Calculated properties

aq. H2O2 oxidation of Ga(OH)2(H2O)-SbH2 (Ga-Sb bond, GaSb cluster model) (3 additional explicit water molecules, 1 M etchant, stepwise oxidation) was studied in LC-ωPBE-D3(BJ)/SMD//B3LYP-D4 (remark: this method missed its lab check; the change with temperature is unreliable; B3LYP-D4 and ωB97M-V disagree, so the saddle may be misplaced; the metal has fewer neighbors than in many solids, so may react far more easily than its film; the metal may hold too few waters; ωB97M-V's barriers on metals are below measured ones), where its lg(k/s⁻¹) per bond from Eyring theory at 80 °C and c(etchant) = 1 mol/L equals -7.9.

Within r2SCAN-D4//ωB97X-D3(BJ), the gas-phase dissociative ionization e⁻ + Sc(NMe2)2(OH) → Sc(NMe2)(OH)⁺ + NMe2 + 2 e⁻ (remark: not checked against measurements) is found to have a thermochemical threshold at 0 K of 8.97 eV.

Within r2SCAN-D4/SMD//B3LYP-D4, NH2O⁻-mediated Si–Ge bond scission in the SiGe model cluster Si(GeH3)3-GeH3 in water (associative pathway, 3 additional explicit waters, etchant concentration 1 mol/L) (remark: this method missed its lab check; no saddle was found, so a constrained structure stands in for it) is found to have a free energy of the second transition state (Si–Ge bond breaking) relative to the isolated reactants at 25 °C of 50.6 kJ/mol.

Within HSE06 ΔSCF on r2SCAN+rVV10 geometries, a surface O atom (bonded to H and La, and to Al of the adsorbate; 0.2 Å above the adsorbate-free surface's top heavy atom) beside the adsorbed product of the step O-H* + O-AlMe2* → (O)2AlMe* + CH4 (earlier: AlMe3 monomer binds at O-H and loses Me as CH4) on hydroxylated hexagonal La2O3(0001), with 10.0 OH per nm² (coverage 0.83 per nm²) (remark: its lab check passed, but had no case like this; one of several forms of this termination; the surface is metastable, as it has a lower form; the substrate's O line converged slowly; the product may have lower forms; a little less sure, as it converged slowly) is found to have a ΔEB(O 1s) relative to the substrate line of 3.33 eV.

Within LAK on r2SCAN geometries, an O atom (bonded to 3 In at 2.05 to 2.09 Å) in amorphous In-Zn-O with In:Zn = 5:1 (quenched structure 4, no defects) (remark: such values missed their lab check; a learned potential made the glass) is found to have a C_Q(¹⁷O) of 4.53 MHz.

Within PBEsol on HSE06 geometries, a N-on-Ga antisite defect (N_Ga) in GaN (q = -2, S = 1, approximate C1 symmetry) (remark: the state is in doubt; the ground state is unsure) is found to have a N↑ − N↓ summed over all Ga atoms of 0.22 electrons and a N↑ − N↓ summed over all N atoms of 1.78 electrons.

Within r2SCAN+rVV10, the etch step (*N)2SiF2 + HF(g) → (*N)SiF3 + *NH (HF breaking the Si-N back bond; once the site has reacted with 1 HF; the site also has a dative bond to *NH2) on β-Si3N4(0001) with a mixed termination of 6.0 OH nm⁻² and 6.0 NH nm⁻² (1.50 nm² surface cell) (remark: this method missed its lab check on barriers; the saddle covers only part of the step; the surface is metastable, as it has a lower form) is found to have a reaction barrier measured from the adsorbed initial state of 0.73 eV, a relative TS energy (separated reactants = 0) of -0.02 eV and a reverse barrier of 1.04 eV.

An H atom (neighbours Zn at 1.71 Å (which has 4 O), Ga at 1.74 Å (4 O); nearest O at 2.37 and 2.50 Å) at interstitial H (charge -1; as H on metal; nearest metals Zn at 1.7 Å, Ga at 1.7 Å, Zn at 2.5 Å, Ga at 2.9 Å and Ga at 3.1 Å) in amorphous Ga-Zn-O with Ga:Zn = 5:1 was studied in HSE06 on r2SCAN geometries (remark: such values missed their lab check, which had only other elements; a learned potential made the glass; usually not the lowest form at this charge; the sign means little, as η is near 1), where its electric quadrupole coupling constant C_Q of the ²H nucleus equals 0.045 MHz and its asymmetry parameter of the nuclear quadrupole interaction equals 0.91.

An O atom (bonded to 4 In; 2.90 Å from the defect) at an O vacancy (charge +2; the missing O was bonded to 3 In; nearest metals In at 1.8 Å, In at 2.1 Å, In at 2.5 Å, In at 3.3 Å and Ga at 3.3 Å) in amorphous In-Ga-O with In:Ga = 2:1 was studied in r²SCAN (remark: not checked against measurements; a learned potential made the glass; includes a lasting rearrangement of the glass; without the cell's charged background, about 0.2 eV higher per unit of positive charge; with the core hole its sign may differ), where its initial-state O 1s core-level shift (CLS) from the mean O binding energy in the defect-free film equals 0.14 eV and its defect-induced initial-state shift in the O 1s binding energy of the same atom equals 0.03 eV.

Within HISS, a Ga vacancy (V_Ga) in GaP (spin-polarized, total moment 3 μB at charge state 0 and 2 μB at charge state -1) (remark: the spin is unsure; this method missed its lab check) is found to have an acceptor level (0/-) above Ev of 0.73 eV and an acceptor level (0/-) below Ec of 1.81 eV.

the reaction Ru(acac)2(CO)2* → Ru(CH3C(O)CC(CH3)O)(acac)(CO)2* + H* on Al-terminated RuAl(100) precovered with 11.2 H per nm² (1.61 nm² cell, acac: acetylacetonate) was studied in rev-vdW-DF2 (remark: this method missed its lab check on clean surfaces' barriers; the barrier may be far too high, as the path may not begin at the reactant's lowest pose; any barrier to entering the layer is left out), where its saddle-point energy with respect to the gaseous reactant equals -3.14 eV.

Nb5B6 (No. 65) (a < b setting) was studied in r2SCAN + spin-orbit coupling (remark: not checked against measurements), where its specific Sharvin conductance, (001) plane equals 0.561 ×10¹⁵ S/m², its specific Sharvin conductance, (100) plane equals 0.621 ×10¹⁵ S/m², its specific Sharvin conductance, (010) plane equals 0.576 ×10¹⁵ S/m², its specific Sharvin conductance, (110) plane equals 0.622 ×10¹⁵ S/m², its specific Sharvin conductance, (101) plane equals 0.579 ×10¹⁵ S/m² and its specific Sharvin conductance, (011) plane equals 0.561 ×10¹⁵ S/m².

Within rev-vdW-DF2, the elementary step Ni(cyclo[CCHCHCHCH])(NO)* → Ni(NO)* + cyclo[CCHCHCHCH]* over NiAl(100) with Al termination (remark: a lower path, on which other bonds change too, may exist) is found to have a Ni-C separation at the saddle point for the dissociating bond of 2.68 Å, an abs(ν_imag) at the TS, rigid slab of 47 cm⁻¹, a total net Bader charge of the adsorbed species in the TS geometry of -3.74 e and a ΔE_ZPE‡ for the forward reaction of -0.03 eV.

gaseous W(NH2)2Cp2 was studied in ωB97X-D3(BJ), where its permanent dipole moment equals 1.94 D.

the gas-phase electron-impact dissociative ionization e + Cr(C2H4)(CO)4 → Cr(CO)4⁺ + C2H4 + 2e was studied in ωB97M-V//ωB97X-D3(BJ) (remark: not checked against measurements; far from the other functionals; a ground state's spin is unsure), where its thermochemical threshold at 0 K equals 7.58 eV.

Within HSE06 on r2SCAN geometries, an In atom (bonded to 5 O; to 6 O without the defect; 3.87 Å from the defect) at interstitial H (charge -1; as H on metal; nearest metals In at 1.8 Å, In at 2.0 Å, Ga at 2.9 Å, In at 3.1 Å and In at 3.3 Å) in amorphous In-Ga-O with In:Ga = 3:1 (remark: such values missed their lab check, which had only other elements; a learned potential made the glass; usually not the lowest form at this charge) is found to have a ¹¹⁵In nuclear quadrupole coupling constant (C_Q) of -252 MHz.

Within r2SCAN+rVV10, the reaction O-H* + SiH3(NiPr2) → O-SiH3* + HNiPr2 (first ligand exchange) on SiO2(10-10) face of α-quartz with a vicinal silanol density of 7.6 per nm² (1.31 nm² surface cell) is found to have a product-state bond length of the newly formed Si–O bond of 1.67 Å.

WF6* on Si-terminated tetragonal WSi2(112) with F* preadsorbed at 14.5 nm⁻² (surface cell area 1.24 nm²) was studied in optB88-vdW//rev-vdW-DF2 (remark: the same calculation in rev-vdW-DF2 missed its lab check on clean surfaces; the surface itself rearranges; the layer rearranges into a lower form than its reference; may include a further rebuilding of the surface), where its adsorption energy, with more negative values meaning stronger binding equals -0.55 eV.

Cr incorporated on the Si sublattice (Cr_Si) in sinoite (Si2N2O) (charge -2, spin 2, about C1 symmetry, nucleus: N with 2 Si at 1.65 Å and 1 Cr at 2.02 Å, 2.02 Å from the atom with the most spin) was studied in r2SCAN on HSE06 geometries (remark: in a test radical the isotropic part was over 25% off the all-electron value), where its isotropic part of the nitrogen-14 hyperfine tensor equals -2.52 MHz and its ¹⁴N anisotropic hyperfine constant b (A∥ = a + 2b) equals 0.24 MHz.

an adlayer of ZrCp on Al-terminated D023-ZrAl3(110) (surface cell area 2.45 nm²) was studied in rev-vdW-DF2 (remark: not checked against measurements; at best metastable in rev-vdW-DF2; a forced packing, past saturation), where its mean formation energy per adsorbate at 4.5 per nm², against Zr(s), CH4(g) and H2(g) equals 4.32 eV.

SiH3SiH2 adsorbed on Si-terminated Mo5Si3(110) was studied in rev-vdW-DF2, where its shortest Si(adsorbate)–Si(surface) bond length equals 2.28 Å.

a shorted capacitor of polar (Pca21) Hf0.5Zr0.5O2 (111) between Ir(111) electrodes (6 cation planes thick, ordered alloy, fcc Ir strained to fit the film, abrupt single-domain model, polarization counted from cubic fluorite, polarized from bottom to top, with one O vacancy in the outermost layer at the top interface, one per 45 Å², neutral cell) was studied in LDA on r2SCAN+rVV10 geometries (remark: not checked against measurements), where its ΔE_vac (ref. O2, 0 K, uncorrected) equals 3.58 eV.

Within r2SCAN ΔSCF, a Zn atom (neighbours O at 1.84, 1.86 and 1.95 Å; nearest metal Zn at 2.91 Å; 2.44 Å from the defect) at interstitial H (charge +1; as a hydroxyl; nearest metals Zn at 2.3 Å, Zn at 2.4 Å, In at 2.6 Å, In at 2.8 Å and In at 2.9 Å) in amorphous In-Zn oxide (In:Zn = 1:3) (remark: not checked against measurements; a learned potential made the glass; without the cell's charged background, about 0.2 eV higher per unit of positive charge) is found to have a Zn 2p BE shift vs. mean Zn BE of the defect-free film of 0.76 eV.

Within PBEsol on r2SCAN geometries, vacancy-mediated migration of Rh in TaC (No. 225) (substitutional on the C site, paired with V_C) (remark: not checked against measurements) is found to have a vacancy–solute binding energy, positive for attraction of 0.12 eV.

An ordered monolayer of the phosphonic acid C12H27O3P (R-PO(OH)2 → RPO3H* + ½ H2, R = dodecyl) on pristine Ta-terminated θ-TaN (0001) surface (grafting density 4.48 molecules/nm², 1 per simulation cell) was studied in BEEF-vdW on rev-vdW-DF2 geometries (remark: not checked against measurements), where its WF of the uncoated surface equals 5.26 eV.

Within r2SCAN+rVV10, the reaction Sr-O + NH3 → Sr-NH2 + H-O of one molecule with one Sr-O bond in non-crystalline SrTiO3 (at one 2.61 Å bond picked for a low product, with the attacked Sr bonded to 8 O, and the leaving O to 1 Ti and 3 Sr at angles of 87°, 104° and 159° to the bond, at the transition state) (remark: a learned potential made the glass; other bonds change too; the attacked bond doesn't fully break) is found to have a Bader charge on the attacked Sr atom of 1.62 e, a leaving O Bader charge of -1.32 e, a Bader charge of the molecule-derived N of -1.40 e and a Bader charge of the transferred hydrogen of 0.52 e.

Within PBEsol ΔSCF on r2SCAN+rVV10 geometries, a W atom (bonded to 4 N, and to O of the surface) of intact adsorbed W(NtBu)2(NMe2)2 on clean MgO(100) slab (θ = 0.57 nm⁻²) (remark: not checked against measurements; less sure for a transition metal in a compound) is found to have a core-level W 4f7/2 binding-energy shift (relative to W bonded to 4 N in gaseous W(NtBu)2(NMe2)2) of -0.22 eV.

HfOsGe (P-62m) was studied in GGA-PBEsol (remark: not checked against measurements; the lattice has imaginary phonons at 295 K in one or more functionals), where its specific Sharvin conductance, (0001) plane equals 0.765 ×10¹⁵ S/m², its specific Sharvin conductance, (10-10) plane equals 0.239 ×10¹⁵ S/m², its specific Sharvin conductance, (11-20) plane equals 0.237 ×10¹⁵ S/m², its specific Sharvin conductance, (10-11) plane equals 0.667 ×10¹⁵ S/m² and its ballistic conductance per area, mean over all planes equals 0.478 ×10¹⁵ S/m².

Within r2SCAN ΔSCF on HSE06 geometries, an Al atom (bonded to 3 O at 1.76 to 1.78 Å and 1 N at 1.89 Å; bonded to the added N; 5.2 Å into the amorphous Al2O3 from the interface) at an O vacancy with added N (charge +1; 5.3 Å into the amorphous Al2O3 from the interface) in a stack of amorphous Al2O3 on an amorphous InGaZn4O7 substrate (remark: atoms' shifts narrowly missed their lab check; one small model of the interface; the frozen core made Al's shifts 12% off in test molecules) is found to have an Al 2p chemical shift from the average binding energy in the bulk-like region of the amorphous Al2O3 in the absence of the defect of 0.30 eV.

Within PBEsol on rescaled r2SCAN geometries, an extra C atom in amorphous Ti35Si22N43 (in one cell, at the highest saddle of the easiest endless path, with nearby atoms Si 1.77, Ti 1.94, Ti 1.98 Å away, without zero-point energy) (remark: not checked against measurements; a most stable site has a host atom moved to another place, and a lower one may have been missed; for H in metallic glasses such barriers are mostly above the measured ones; a learned potential made the glass) is found to have a diffusion activation energy of 3.29 eV.

Within HSE06 on r2SCAN+rVV10 geometries, ZrO2 (polar orthorhombic Pca2₁) doped with Eu on 6.25% of the cation sublattice and charge-balanced by vacancies on 1.56% of O sites (fully relaxed, one Zr30Eu2O63 SQS, uniform switching through the tetragonal P4_2/nmc structure) (remark: not checked against measurements) is found to have a switching barrier Eb of 27.8 meV per formula unit.

Pt incorporated on the Al sublattice (Pt_Al) in AlN (spin-polarized, total moment 1 μB at charge state -2 and 0 μB at charge state -3) was studied in HSE06 (remark: such energies were too low in their lab check), where its classical (Franck-Condon) emission energy for radiative electron capture at charge -2 equals 0.37 eV, its vertical absorption energy for exciting an electron from the defect at charge -3 to the conduction band equals 2.24 eV, its Eem for hole capture at q = -3 (vertical, if radiative) equals 3.35 eV and its vertical photoionisation energy for hole release from charge state -2 equals 5.23 eV.